Computed values

compound, symmetry, system, method, remark, WF [eV]
Hf2NbTe6, -, sheet, optB88-vdW, -, 4.76
Sr2CoPtO6, -, "(100)-cut slab, ≈8-Å-thick layer", HSE06, -, 5.44
trigonal Ti2Ni3Cu(11-20) slab, "P-3m1, No. 164", 4.1 Å thin film, optB86b-vdW, -, 4.40
rhombohedral IrNiSi4(11-20) slab, "R-3m, No. 166", 7.8 Å thin film, r2SCAN, -, 5.07
CoNiAs, F-43m, "(110) surface, 9.5 Å film", HSE03, -, 4.83
tetragonal W2RuNi(100) slab, "I4/mmm, No. 139", 3.8 Å thin film, PBEsol, -, 4.50
MgLaNiAl, -, "(110)-cut slab, film thickness ~8 Å, plane indexed on the ordered lattice, In replacing the outermost Al atoms", PBEsol, -, 4.04
hexagonal TiV2(10-10) slab, "P63/mmc, No. 194", 4.3 Å thin film, r²SCAN+D3(BJ), -, 4.00
TiV6Mo5, Cmmm, "(010) surface, 19.4 Å film", vdW-DF3-opt2, -, 4.89
tetragonal Rh5Cu(110) slab, "P4/mmm, No. 123", 3.8 Å thin film, r2SCAN, -, 5.15
Ca4Se3, R-3m, "(10-11) surface, 10.6 Å film", r2SCAN, "doubtful: the cells may differ in a second way, such as a distortion that only some of them made, so their differences needn't come from the stated change", 3.80
orthorhombic Mg2ScSn3(010) slab, "Cmmm, No. 65", 14.3 Å thin film, BEEF-vdW, -, 4.01
tetragonal CaPt3P(100) slab, "I4mm, No. 107", 8.0 Å thin film, r2SCAN, -, 3.93
W2SnS4Se2, -, "Cl substituting for Se (next to 1 Sn and 2 W) in a sheet, 16.7% Cl", PBEsol, doubtful, 4.96
orthorhombic La2YNi(100) slab, "Pnma, No. 62", 10.4 Å thin film, PBEsol, -, 2.95
MgAg3Zn3, -, "(0001)-cut slab, thickness: approx. 9 Å, indexing: ordered cell", PBEsol, -, 4.53
Ir2CuZn, P4mm, "(110) surface, 3.8 Å film", r2SCAN, -, 4.93
Sc4Pt2AuAg, R-3m, "(11-20) surface, 7.0 Å film", LDA, -, 3.38
Ru5Rh, P-6m2, "(11-20) surface, 5.4 Å film", HSE06, -, 4.58
orthorhombic Au4ZnGe(010) slab, "Fddd, No. 70", 6.7 Å thin film, r2SCAN, -, 4.85
ScIrGa2, P21/m, "(001) surface, 4.8 Å film", HSE06, -, 4.12
hexagonal HfCoAl(10-10) slab, "P-62m, No. 189", 5.9 Å thin film, SCAN+rVV10, -, 3.69
orthorhombic Ba6Au2Al(100) slab, "Fmmm, No. 69", 5.7 Å thin film, r²SCAN+SOC, -, 2.34
tetragonal W3Mo(100) slab, "I4/mmm, No. 139", 6.7 Å thin film, HSE12s, -, 4.90
TaSn3S6Se2, Pm, "sheet, 2 layers", HSE06+D3(BJ), doubtful, 5.39
tetragonal MnCo5Zn2(100) slab, "I4/mmm, No. 139", 4.0 Å thin film, HSE06, -, 4.25
trigonal Y3Sb2S(11-20) slab, "P-3m1, No. 164", 12.5 Å thin film, HSE12s, -, 3.51
Nb8Ir, I4/mmm, "(100) surface, 19.4 Å film", MS1, -, 3.62
tetragonal CrAl8(001) slab, "I4/mmm, No. 139", 5.9 Å thin film, HSE06, -, 4.46
tetragonal LaAg2Al2(100) slab, "I4/mmm, No. 139", 6.7 Å thin film, HSE12s, -, 3.62
rhombohedral LaPdGaAl(11-20) slab, "R3m, No. 160", 6.4 Å thin film, PBEsol, -, 3.90
TaRh2, I41/amd, "(101) surface, 7.6 Å film", EV93, -, 3.75